DFT results

compound & case & functional & remark & Rice-Wang change in work of separation per solute atom, solute on the IrAl fracture surface (negative if embrittling) [eV] \\
\hline
interstitial O at the coincidence interface of IrAl(110) with O-terminated α-quartz SiO2(0001) & one solute atom per 1.27 nm², matched at 10:6 surface cells, rotated by 0°, SiO2 strained by 1.4% and -0.6% & PBEsol & the same calculation in r2SCAN missed its lab check; an idealized interface, with no sites tried inside the SiO2; the partner has distorted; may depend strongly on the coverage; the conductor would break within itself first; the fracture surfaces are metastable; the bare oxygen-rich face may have a lower form & -1.88 \\